{"formula": "the gas-phase dissociative ionization e⁻ + MnI(CO)5 → Mn(CO)5⁺ + I + 2 e⁻", "xc": "r2SCAN-D4//ωB97X-D3(BJ)", "remark": "not checked against measurements", "thermochemical threshold energy at 0 K [eV]": 10.08}
{"formula": "the gas-phase dissociative ionization e⁻ + MoOClBr → MoOCl + Br⁺ + 2 e⁻", "xc": "CCSD(T)//ωB97X-D3(BJ)", "remark": "not checked against measurements; some of this molecule's thresholds have a large triples correction", "thermochemical threshold energy at 0 K [eV]": 15.41}
{"formula": "gas-phase NH2⁺ formation via e⁻ + WCl2(NH2) → WCl2 + NH2⁺ + 2e⁻", "xc": "B2GP-PLYP-D3(BJ)//ωB97X-D3(BJ)", "remark": "not checked against measurements; a ground state's spin is unsure", "thermochemical threshold energy at 0 K [eV]": 15.42}
{"formula": "the gas-phase dissociative electron attachment e⁻ + SiMe2Et → SiMe2⁻ + C2H5", "xc": "CCSD(T)//ωB97X-D3(BJ)", "remark": "not checked against measurements", "thermochemical threshold energy at 0 K [eV]": 2.04}
{"formula": "gas-phase electron–SiCl2I2 collision process yielding the SiCl2I⁺ fragment ion, a neutral I atom and 2 free electrons", "xc": "PBE0-D3(BJ)//ωB97X-D3(BJ)", "remark": "not checked against measurements", "thermochemical threshold energy at 0 K [eV]": 10.64}
{"formula": "gas-phase ion-pair formation e⁻ + SiMe2(tBu) → SiMe(tBu)⁺ + CH3⁻ + e⁻", "xc": "PBE0-D3(BJ)//ωB97X-D3(BJ)", "remark": "not checked against measurements", "thermochemical threshold energy at 0 K [eV]": 10.10}
{"formula": "gas-phase dissociative electron attachment e⁻ + SiH2(NEt2)2 → SiH2(NEt2)⁻ + NEt2", "xc": "B2GP-PLYP-D3(BJ)//ωB97X-D3(BJ)", "remark": "not checked against measurements", "thermochemical threshold energy at 0 K [eV]": 2.96}
{"formula": "the gas-phase dissociative ionization e⁻ + InMe2(NEtMe) → InMe(NEtMe)⁺ + CH3 + 2 e⁻", "xc": "PBE0-D3(BJ)//ωB97X-D3(BJ)", "remark": "not checked against measurements", "thermochemical threshold energy at 0 K [eV]": 8.49}